DFT results

elementary step SiH2Cl2* → SiHCl2* + H* on NiSi(111) (Ni/Si termination, PF3 precoverage 2.6 nm⁻²), surface cell area 1.16 nm² | harmonic transition-state theory on RPBE//rev-vdW-DF2 (remark: the barrier may be too high, as the path starts above the reactants' lowest state; the layer rearranges into a higher form than its reference, and a lower one may exist) | log10 of the backward rate constant in s⁻¹ (300 °C, per site at unit coverages): -5.1 | log10 of the reaction probability per collision from the gas (300 °C, if the layer doesn't block it): -18.3
splitting of adsorbed N2 into 2 adsorbed nitrogen atoms on the rhodium (211) surface carrying 9.4 NH species per square nanometer, surface cell area 1.07 nm² | harmonic transition-state theory on rev-vdW-DF2 (remark: this method missed its lab check on clean surfaces' barriers; the layer rearranges into a higher form than its reference, and a lower one may exist; the barrier may be too high, as the path starts above the reactants' lowest state) | log10 of the backward rate constant in s⁻¹ (300 °C, per site at unit coverages): 6.5
H2* dissociation to 2 H* on acac/Ir(211) at 2.2 acac/nm², 1.82 nm² cell, acac: acetylacetonate | harmonic transition-state theory on rev-vdW-DF2 (remark: this method missed its lab check on clean surfaces' barriers; the saddle is mainly another motion than the bond's breaking) | log10 of the backward rate constant in s⁻¹ (300 °C, per site at unit coverages): 4.8 | log10 of the reaction probability per collision from the gas (300 °C, if the layer doesn't block it): -2.2
reaction HCOOH* → HCO* + OH* on Ru(0001) precovered with 1.3 dmbd per nm², 1.59 nm² cell, dmbd: 2,3-dimethylbutadiene | harmonic transition-state theory on RPBE//rev-vdW-DF2 (remark: an adsorbed state may be short-lived) | log10 of the backward rate constant in s⁻¹ (300 °C, per site at unit coverages): 6.9
dissociation of Ni(CH3N(CH2)CH2CH2N(CH3)CH3)* into Ni* and CH3N(CH2)CH2CH2N(CH3)CH3* on Al-terminated Ni2Al3(10-11) | harmonic transition-state theory on r2SCAN+rVV10//rev-vdW-DF2 (remark: the same calculation in rev-vdW-DF2 missed its lab check on barriers; the surface itself rearranges; a lower minimum than the products' lies just after the saddle) | log10 of the backward rate constant in s⁻¹ (300 °C, per site at unit coverages): 3.8
CH3CH2I(ads) → CH3CHI(ads) + H(ads) on Mo(110) at an I precoverage of 5.3 nm⁻², surface cell area 1.12 nm² | harmonic transition-state theory on rev-vdW-DF2 (remark: this method missed its lab check on clean surfaces' barriers; the layer rearranges into a higher form than its reference, and a lower one may exist; the barrier may be too high, as the path starts above the reactants' lowest state) | log10 of the backward rate constant in s⁻¹ (300 °C, per site at unit coverages): 7.4
elementary step *SiH3CH3 → *SiH2CH3 + *H on Si-terminated C54-TiSi2(111) in the presence of 1.7 preadsorbed C6H6 per nm², surface cell area 1.82 nm² | harmonic transition-state theory on RPBE//rev-vdW-DF2 | log10 of the backward rate constant in s⁻¹ (300 °C, per site at unit coverages): 7.8
elementary step Al(N(CH3)2)2(Me-amd)* → Al(N(CH3)2)(Me-amd)* + N(CH3)2* over RuAl(110) with mixed Al/Ru termination, Me-amd: N,N'-dimethylacetamidinate | harmonic transition-state theory on RPBE//rev-vdW-DF2 | log10 of the backward rate constant in s⁻¹ (300 °C, per site at unit coverages): -1.7 | log10 of the reaction probability per collision from the gas (300 °C): -16.1
reaction SiH2I2* → SiHI2* + H* on Si-terminated PtSi(011) (axes b < a < c) precovered with 17.7 Pt per nm², surface cell area 1.58 nm² | harmonic transition-state theory on optB88-vdW//rev-vdW-DF2 (remark: the same calculation in rev-vdW-DF2 missed its lab check on clean surfaces' barriers; a pose with a barely broken bond is lower; an adsorbed state may be short-lived; the saddle is mainly another motion than the bond's breaking) | log10 of the backward rate constant in s⁻¹ (300 °C, per site at unit coverages): 3.7
reaction of adsorbed Al(CH3)3I with adsorbed ZrI3 to adsorbed Al(CH3)2I and adsorbed Zr(CH3)I3 on Al-terminated D0₂₃-ZrAl3(110) | harmonic transition-state theory on r2SCAN+rVV10//rev-vdW-DF2 (remark: the same calculation in rev-vdW-DF2 missed its lab check on barriers; the saddle is only one stage's, and another may be higher; the barrier may be too low, as DFT didn't follow the whole path; DFT didn't follow the whole path) | log10 of the backward rate constant in s⁻¹ (300 °C, per site at unit coverages): 3.0
reaction SiHCl3* → SiHCl2* + Cl* on Si-terminated IrSi(011) (axes b < a < c) precovered with 19.1 Ir per nm², surface cell area 1.57 nm² | harmonic transition-state theory on r2SCAN+rVV10//rev-vdW-DF2 (remark: the same calculation in rev-vdW-DF2 missed its lab check on clean surfaces' barriers; an adsorbed state may be short-lived; the surface itself rearranges; the saddle is mainly another motion than the bond's breaking) | log10 of the backward rate constant in s⁻¹ (300 °C, per site at unit coverages): -2.7